Task: estimate the DFT-r2SCAN result for AsNiPd (P4/nmm).
Answer: unscreened intraband plasma energy 4.68 eV, smallest principal value of unscreened ħω_p 4.45 eV, energy of the lowest-lying plasmon 17.20 eV, total solar absorptance of an opaque surface 43 %, visible transmittance T_vis at a film thickness of 10 nm 29 % and spectral width of the hyperbolic regime 0.00 eV

Q: What does DFT-r2SCAN give for Ga2Mg3Sr2 (C2/m)?
A: The unscreened intraband plasma energy is 4.09 eV, the smallest principal value of unscreened ħω_p is 2.99 eV, the energy of the lowest-lying plasmon is 10.77 eV, the localized surface plasmon resonance quality factor −ε1/ε2 at 633 nm is 0.75, the total solar absorptance of an opaque surface is 35 % and the visible transmittance T_vis at a film thickness of 10 nm is 33 %.

Q: What does DFT-r2SCAN give for AlGa6Zn (Amm2)?
A: The unscreened intraband plasma energy is 9.14 eV, the smallest principal value of unscreened ħω_p is 8.30 eV, the energy of the lowest-lying plasmon is 13.77 eV, the localized surface plasmon resonance quality factor −ε1/ε2 at 633 nm is 0.79, the total solar absorptance of an opaque surface is 17 % and the visible transmittance T_vis at a film thickness of 10 nm is 7 %.

Task: estimate the DFT-r2SCAN result for Ge2Y3 (P4/mbm).
Answer: unscreened intraband plasma energy 2.40 eV, smallest principal value of unscreened ħω_p 1.74 eV, energy of the lowest-lying plasmon 14.73 eV, total solar absorptance of an opaque surface 53 %, visible transmittance T_vis at a film thickness of 10 nm 27 % and spectral width of the hyperbolic regime 0.00 eV